At the transition-state theory on r²SCAN+rVV10 level, the reaction Si-CH3 + HBr → Si-Br + CH4 of one molecule with one Si-CH3 bond in organosilicate glass (SiCOH) with CH3/Si = 1 (Si22C22O33H66 model) (at one typical 1.84 Å bond, attacked Si bonded to O at 1.62, 1.63, 1.63 Å and C at 1.84 Å, leaving C bonded to 3 H and 1 Si at 111°, 111° and 111° to the bond) (remark: not checked against measurements; the glass is a bond-switching model; no tunnelling or back reaction) shows a log10 of the attempt frequency in s⁻¹ at 900 °C, including the zero-point energy factor of 12.4.
According to transition-state theory on r²SCAN+rVV10, the reaction Ge-Ge + NH3 → Ge-NH2 + H-Ge of one molecule with one Ge-Ge bond in amorphous-phase GeSe (attack on Ge bonded to 2 Se and 2 Ge at one representative 2.47 Å bond, displacing Ge bonded to 2 Se and 2 Ge at 91°, 102° and 151° to the breaking bond) (remark: not checked against measurements; a learned potential made the glass; no tunnelling or back reaction) has a log10 of the attempt frequency in s⁻¹ at 900 °C, including the zero-point energy factor of 12.9.